cubic In₂Ge₂O₇, +1.2% biaxial strain in the (001) plane; HSE06@PBE; computed smallest direct gap 2.826 eV [experiment: unstrained In2Ge2O7 (C2/m): band gap 4.43 eV]
CaAg₂NI (P4/mmm); DFT (PBE); elastic constant C44 24.48 GPa
rhombohedral perovskite AlBiO₃; DFT (PBEsol) (remark: doubtful); longest distance from O to its first shell of neighbours 1.971 Å
PtCu (Cmmm); MACE-MPA-0 (machine-learned potential); volume 14.2 Å³ per atom
LiC (Immm), +1% biaxial strain in the (010) plane; DFT (PBEsol); longest distance from C to its first shell of neighbours 1.259 Å; strain normal to the (010) plane -0.138 %
KGaF4 (I-4m2); HSE06@PBE; computed band gap 7.86 eV
MoVO₅ (P4/n), +2.4% biaxial strain in the (001) plane; DFT (r2SCAN); net magnetic moment 0.14 μB per atom
Ge7C (P3m1); rSCAN (remark: doubtful: it includes the strain energy of another functional's geometry); formation energy 0.35 eV per atom